Simulation summary

- low-density amorphous InGaZnO4 (4.75 g/cm³), O atom (bonded to 2 Ga and 1 Zn; 3.44 Å from the defect) at interstitial H (charge -1; as H on metal; nearest metals In at 1.7 Å, Zn at 3.2 Å, Ga at 3.4 Å, Ga at 3.7 Å and Zn at 3.8 Å): HSE06 on r²SCAN geometries (remark: such values missed their lab check; a learned potential made the glass; usually not the lowest form at this charge) ¹⁷O QCC (C_Q) 4.64 MHz
- amorphous In-Ga-O with In:Ga = 3:1, O atom (bonded to 3 In; 3.82 Å from the defect) at an O vacancy holding two H (charge +2; as one H on metal and a hydroxyl; the missing O was bonded to 2 In and 2 Ga; nearest metals Ga at 2.0 Å, In at 2.2 Å, Ga at 2.2 Å, In at 2.7 Å and Ga at 3.4 Å): LAK on r²SCAN geometries (remark: such values missed their lab check; a learned potential made the glass) ¹⁷O QCC (C_Q) 5.40 MHz
- amorphous Ga2O3, O atom (bonded to 3 Ga at 1.87 to 2.00 Å), defect-free, quenched sample 1: HSE06 on r²SCAN geometries (remark: such values missed their lab check; a learned potential made the glass) ¹⁷O QCC (C_Q) 4.71 MHz
- amorphous In-Ga-Zn oxide (In:Ga:Zn = 2:1:2), O atom (bonded to 3 In; 3.78 Å from the defect) at interstitial H (charge +1; as a hydroxyl; nearest metals In at 2.6 Å, In at 2.7 Å, Zn at 2.7 Å, Zn at 2.8 Å and Zn at 3.0 Å): LAK on r²SCAN geometries (remark: such values missed their lab check; a learned potential made the glass) ¹⁷O QCC (C_Q) 5.27 MHz
- amorphous multicomponent oxide with In, Ga and Zn cations in a mole ratio of 1:1:2, O atom (bonded to 2 In and 1 Ga; 2.46 Å from the defect) at interstitial H (charge -1; as H on metal; nearest metals Ga at 1.7 Å, In at 1.9 Å, Zn at 2.7 Å, In at 3.1 Å and Zn at 3.2 Å): r2SCAN (remark: such values missed their lab check; a learned potential made the glass; usually not the lowest form at this charge) ¹⁷O QCC (C_Q) 5.70 MHz, asymmetry parameter η of the electric field gradient tensor 0.39
- amorphous multicomponent oxide with In, Ga and Zn cations in a mole ratio of 4:1:1, O atom (bonded to 3 In; to 4 In without the defect; 1.87 Å from the defect) at an O vacancy (charge +2; the missing O was bonded to 2 In and 1 Ga; nearest metals In at 2.1 Å, In at 2.2 Å, Ga at 2.2 Å, In at 3.2 Å and In at 3.9 Å): LAK on r²SCAN geometries (remark: such values missed their lab check; a learned potential made the glass) ¹⁷O QCC (C_Q) 5.90 MHz
- amorphous In-Ga-Zn oxide (In:Ga:Zn = 5:1:3), O atom (bonded to 3 In and 1 Zn; 3.08 Å from the defect) at an O vacancy holding two H (charge 0; as two H on metals; the missing O was bonded to 3 In and 1 Zn; nearest metals In at 1.9 Å, In at 2.5 Å, In at 2.5 Å, Zn at 2.6 Å and In at 3.6 Å): r2SCAN (remark: such values missed their lab check; a learned potential made the glass) ¹⁷O QCC (C_Q) -3.17 MHz, asymmetry parameter η of the electric field gradient tensor 0.16
- amorphous In-Ga-Zn oxide (In:Ga:Zn = 2:2:1), O atom (bonded to 2 In and 1 Zn; 3.10 Å from the defect) at interstitial H (charge +1; as a hydroxyl; nearest metals Ga at 2.4 Å, In at 2.5 Å, Ga at 2.7 Å, Ga at 2.8 Å and In at 3.2 Å): HSE06 on r²SCAN geometries (remark: such values missed their lab check; a learned potential made the glass) ¹⁷O QCC (C_Q) 5.88 MHz
- amorphous multicomponent oxide with In, Ga and Zn cations in a mole ratio of 5:1:6, O atom (bonded to 2 In and 1 Zn; to 2 In, 1 Ga and 1 Zn without the defect; 1.78 Å from the defect) at an O vacancy (charge +2; the missing O was bonded to 2 In and 2 Zn; nearest metals Zn at 1.9 Å, In at 2.2 Å, In at 2.3 Å, Zn at 2.6 Å and Ga at 3.2 Å): HSE06 on r²SCAN geometries (remark: such values missed their lab check; a learned potential made the glass) ¹⁷O QCC (C_Q) 5.33 MHz
- amorphous multicomponent oxide with In, Ga and Zn cations in a mole ratio of 1:3:6, O atom (bonded to 3 Zn; 3.06 Å from the defect) at an O vacancy holding one H (charge +1; as H on metal; the missing O was bonded to 1 Ga and 3 Zn; nearest metals Zn at 1.7 Å, Zn at 1.9 Å, Zn at 2.2 Å, Ga at 2.9 Å and Zn at 2.9 Å): HSE06 on r²SCAN geometries (remark: such values missed their lab check; a learned potential made the glass) ¹⁷O QCC (C_Q) 4.93 MHz
- amorphous In-Ga oxide (In:Ga = 1:1), O atom (bonded to 3 In and 1 Ga; 3.19 Å from the defect) at an O vacancy (charge 0; the missing O was bonded to 4 In; nearest metals In at 1.7 Å, In at 2.1 Å, In at 2.5 Å, In at 2.6 Å and Ga at 3.8 Å): HSE06 on r²SCAN geometries (remark: such values missed their lab check; a learned potential made the glass; includes a lasting rearrangement of the glass) ¹⁷O QCC (C_Q) 2.83 MHz
- amorphous Ga-Zn-O with Ga:Zn = 1:1, O atom (bonded to 3 Ga; 2.60 Å from the defect) at an O vacancy holding one H (charge +1; as H on metal; the missing O was bonded to 3 Ga; nearest metals Ga at 1.7 Å, Ga at 2.0 Å, Ga at 2.7 Å, Zn at 3.2 Å and Zn at 3.2 Å): HSE06 on r²SCAN geometries (remark: such values missed their lab check; a learned potential made the glass) ¹⁷O QCC (C_Q) 4.93 MHz